- NiCuAl (F4̄3m): EAM (force field) C11 115.0 GPa, C12 103.6 GPa, C44 -3.24 GPa